Calculated properties

formula, space group, case, functional, remark, result
clean Pd(111), -, "N atom (bonded to 2 H and C) of intact adsorbed aniline, coverage = 0.95/nm2", RPBE ΔSCF on r2SCAN+rVV10 geometries, not checked against measurements, "core-level N 1s binding-energy shift (relative to N bonded to 2 H and C in gaseous aniline, after adding the adsorbate-free surface's work function) -1.05 eV"
β-Si3N4, -, "complex formed by antisite Si on the N sublattice and Mg substituting for Si, charge +1, on the N site with 3 Si at 1.73 Å, atom: N with 3 Si at 1.75 to 1.88 Å and 1 Mg at 2.20 Å, 1.9 Å from the defect", HSE06 ΔSCF on r2SCAN geometries, such values missed their lab check, core-level N 1s binding-energy shift (relative to the same site in the perfect crystal) 0.34 eV; core-level N 1s binding-energy shift (relative to the mean over N's sites in the perfect crystal) 0.44 eV
clean m-HfO2(-111), -, "N atom (in C9H17HfN2; bonded to 2 C and Hf, and to Hf of the surface; one of 2 alike) of the adsorbed product of the step HfCp(NMe2)3 → Hf(C5H5)(NMe2)2* + NMe2*, coverage = 0.76/nm2", r2SCAN ΔSCF on r2SCAN+rVV10 geometries, not checked against measurements; the product may have lower forms, "core-level N 1s binding-energy shift (relative to N bonded to 2 C and Hf in gaseous HfCp(NMe2)3, a mean over 3 such atoms) 0.44 eV; initial-state part of the N 1s shift (relative to N bonded to 2 C and Hf in gaseous HfCp(NMe2)3, a mean over 3 such atoms) 1.43 eV; final-state (screening) part of the N 1s shift (relative to N bonded to 2 C and Hf in gaseous HfCp(NMe2)3, a mean over 3 such atoms) -0.99 eV"
clean Cu(100), -, "N atom (in C6H18N3Ti; bonded to 2 C and Ti; one of 2 alike) of the adsorbed product of the step Ti(NMe2)4 → Ti(NMe2)3* + NMe2*, coverage = 0.99/nm2", r2SCAN ΔSCF on r2SCAN+rVV10 geometries, not checked against measurements; the product may have lower forms, "core-level N 1s binding-energy shift (relative to N bonded to 2 C and Ti in gaseous Ti(NMe2)4, after adding the adsorbate-free surface's work function) -0.12 eV; initial-state part of the N 1s shift (relative to N bonded to 2 C and Ti in gaseous Ti(NMe2)4, after adding the adsorbate-free surface's work function) 1.87 eV; final-state (screening) part of the N 1s shift (relative to N bonded to 2 C and Ti in gaseous Ti(NMe2)4, after adding the adsorbate-free surface's work function) -1.99 eV"
α-cristobalite SiO2(101) with 4.9 Q³ silanols/nm², -, "N atom (in C12H29HfN3; bonded to 2 C and Hf; N-C 1.46 Å, N-Hf 2.02 Å; one of 2 alike) of the adsorbed product of the step O-Hf(NEt2)3* + H → O-Hf(NEt2)2(NEtCHMe)* + H2 (earlier: Hf(NEt2)4 binds at O-H and loses NEt2 as HNEt2), coverage = 0.61/nm2", r2SCAN ΔSCF on r2SCAN+rVV10 geometries, not checked against measurements; the product may have lower forms, core-level N 1s binding-energy shift (relative to N bonded to 2 C and Hf in gaseous Hf(NEt2)4) 0.09 eV; initial-state part of the N 1s shift (relative to N bonded to 2 C and Hf in gaseous Hf(NEt2)4) 0.62 eV
clean Mo(110), -, "N atom (bonded to 2 C and Ta) of intact adsorbed Ta(NtBu)(NEt2)3, coverage = 0.65/nm2", r2SCAN ΔSCF on r2SCAN+rVV10 geometries, not checked against measurements, "core-level N 1s binding-energy shift (relative to N bonded to 2 C and Ta in gaseous Ta(NtBu)(NEt2)3, after adding the adsorbate-free surface's work function) -0.27 eV; initial-state part of the N 1s shift (relative to N bonded to 2 C and Ta in gaseous Ta(NtBu)(NEt2)3, after adding the adsorbate-free surface's work function) 1.42 eV; final-state (screening) part of the N 1s shift (relative to N bonded to 2 C and Ta in gaseous Ta(NtBu)(NEt2)3, after adding the adsorbate-free surface's work function) -1.69 eV"
"clean NiSi(010) (Pnma setting, b the shortest axis)", -, "N atom (in C6H18N3Si; bonded to 2 C and Si; N-C 1.45 Å, N-Si 1.72 Å) of reacted SiH(NMe2)3 (split into C6H18N3Si (on Si) and H (on Ni)), coverage = 0.89/nm2", PBEsol ΔSCF on r2SCAN+rVV10 geometries, "not checked against measurements; the thin slab distorts; the surface is metastable, as it has a lower form; other products may be lower; the hole is probably overscreened in this small cell", "core-level N 1s binding-energy shift (relative to N bonded to 2 C and Si in gaseous SiH(NMe2)3, after adding the adsorbate-free surface's work function) 0.12 eV"
Si(100)-(2×1) with one OH and one H coadsorbed on each dimer in a non-alternating arrangement along the row, -, "N atom (in C6H19AlN3; bonded to H, 2 C and Al) of reacted Al(NMe2)3 (turned into C6H19AlN3 (with H from the slab, on O)), coverage = 0.85/nm2", HSE06 ΔSCF on r2SCAN+rVV10 geometries, "not checked against measurements; the surface is metastable, as it has a lower form; other products may be lower", core-level N 1s binding-energy shift (relative to N bonded to 2 C and Al in gaseous Al(NMe2)3) 2.43 eV
α-Al2O3, "R-3c, rhombohedral", "complex formed by Zr substituting for Al and N substituting for O, charge 0, atom: N with 3 Al at 1.84 to 1.94 Å and 1 Zr at 1.91 Å, part of the defect", r2SCAN ΔSCF, such values missed their lab check, core-level N 1s binding-energy shift (relative to N on O's site at charge -1) 0.96 eV; initial-state part of the N 1s shift (relative to N on O's site at charge -1) 1.29 eV; final-state (screening) part of the N 1s shift (relative to N on O's site at charge -1) -0.33 eV
Al0.25Ga0.75N/GaN(0001) with the Al0.25Ga0.75N coherently strained to the substrate, -, N atom (bonded to 1 Al at 1.90 Å and 3 Ga at 1.95 to 2.00 Å; 3.1 Å from the defect's centre; 6.1 Å into the Al0.25Ga0.75N from the interface at the Ga face (0001) of GaN) at an N vacancy (charge 0; spin moment 1 μB; 6.1 Å into the Al0.25Ga0.75N from the interface at the Ga face (0001) of GaN) in a stack, r2SCAN ΔSCF on HSE06 geometries, atoms' shifts narrowly missed their lab check; one small model of the interface; the alloy is an ordered stand-in; the mean of any spin-split line; includes this model's interface dipole, core-level N 1s binding-energy shift (relative to the mean line inside the GaN without the defect) -0.11 eV
"Ir(111), with a quarter layer of O in fcc hollows (2×2)", -, "N atom (in C4H12N2Si; bonded to 2 C and Si, and to Ir of the surface) of reacted SiH2(NMe2)2 (split into C4H12N2Si (on Ir and O), H (on O) and H (on Ir)), coverage 0.98 per nm²", RPBE ΔSCF on r2SCAN+rVV10 geometries, not checked against measurements; other products may be lower, "core-level N 1s binding-energy shift (relative to N bonded to 2 C and Si in gaseous SiH2(NMe2)2, after adding the adsorbate-free surface's work function) 0.42 eV"
wurtzite GaN, P63mc, "Mg on Ga's site next to interstitial Li, charge 0, atom: N with 1 Li at 1.94 Å, 3 Ga at 1.94 to 1.95 Å and 1 Mg at 2.11 Å, 1.9 Å from the defect", PBEsol ΔSCF on r2SCAN geometries, such values missed their lab check, core-level N 1s binding-energy shift (relative to the perfect crystal) -0.34 eV